First-principles data

Compound & Space group & Method & Result \\
\hline
iron aluminum silicide (Fe2AlSi) & No. 123 & r²SCAN & K0 233 GPa \\
Gd2PuO6 & Immm & r2SCAN+U & mean Gd Bader volume 13.8 Å³; mean Pu Bader volume 13.6 Å³; mean O Bader volume 12.5 Å³ \\
rubidium technetium selenide (Rb2Tc3Se6) & No. 15 & r2SCAN+rVV10 & average Rb Bader charge 0.80 e; average Tc Bader charge 0.70 e; average Se Bader charge -0.62 e \\
titanium copper oxide (Ti4CuO2) & No. 63 & r²SCAN & unscreened intraband plasma energy 3.06 eV; lowest principal unscreened plasma frequency 2.70 eV; lowest plasmon energy ħω_pl 14.90 eV; absorptance averaged over the solar spectrum in the opaque limit 42 %; VLT (10 nm film) 22 %; width of the energy range where the principal components of Re ε differ in sign 0.00 eV \\